DFT results

Within linear response in r2SCAN, Be4MgBa (P6/mmm) (spin-orbit: if heavy) is found to have a r2SCAN electron-phonon coupling constant λ including any spin-orbit correction of 0.57.

Within linear response in r2SCAN, ScCuGe (P-62m) (spin-orbit: if heavy) is found to have a r2SCAN electron-phonon coupling constant λ including any spin-orbit correction of 0.11.

γ-BeCu (spin-orbit: if heavy) was studied in linear response in r2SCAN, where its r2SCAN electron-phonon coupling constant λ including any spin-orbit correction equals 0.32.

Y3NS (C2/m) (spin-orbit: if heavy) was studied in linear response in r2SCAN, where its r2SCAN electron-phonon coupling constant λ including any spin-orbit correction equals 0.30.

Within linear response in r2SCAN, Al3Li (R-3m) (spin-orbit: if heavy) is found to have a r2SCAN electron-phonon coupling constant λ including any spin-orbit correction of 0.51.

AgRb3 (C2/m) (spin-orbit: if heavy) was studied in linear response in r2SCAN, where its r2SCAN electron-phonon coupling constant λ including any spin-orbit correction equals 0.18.

Ag (Fm-3m) was studied in linear response in r2SCAN, where its r2SCAN electron-phonon coupling constant λ including any spin-orbit correction equals 0.14.

AsS2 (P-3m1) (spin-orbit: if heavy) was studied in linear response in r2SCAN, where its r2SCAN electron-phonon coupling constant λ including any spin-orbit correction equals 0.83.

RbCrN2 (Fd-3m) (spin-orbit: if heavy) was studied in linear response in r2SCAN, where its r2SCAN electron-phonon coupling constant λ including any spin-orbit correction equals 0.55.

Within linear response in r2SCAN, NbLiB4 (Immm) (spin-orbit: if heavy) is found to have a r2SCAN electron-phonon coupling constant λ including any spin-orbit correction of 0.42.

Within linear response in r2SCAN, Nb3C (Pmmn) is found to have a r2SCAN electron-phonon coupling constant λ including any spin-orbit correction of 0.36.

V2CP MAX phase (spin-orbit: if heavy) was studied in linear response in r2SCAN, where its r2SCAN electron-phonon coupling constant λ including any spin-orbit correction equals 0.35.

CuNi2CoSi4 (R-3m) (spin-orbit: if heavy) was studied in linear response in r2SCAN, where its r2SCAN electron-phonon coupling constant λ including any spin-orbit correction equals 0.30.

Within linear response in r2SCAN, ZrSc4P5 (P63/mmc) (spin-orbit: if heavy) is found to have a r2SCAN electron-phonon coupling constant λ including any spin-orbit correction of 0.77.